Computed values

MoPt2Au2 (space group P-3m1) was studied in EAM (force field), where its lowest zone-centre optic mode frequency (negative when imaginary) equals 28.87 1/cm.
Li2GeSe3 (space group Imm2) was studied in HSE, where its lowest zone-centre optic mode frequency (negative when imaginary) equals 53.33 1/cm.
Within RPA@r2SCAN, YHfB4 (space group P6/mmm) ((1,1) superlattice) is found to have an E_form of -0.85 eV per atom.
TlPbGaCl6 (space group P3) was studied in MGGAC, where its calculated band gap equals 3.83 eV.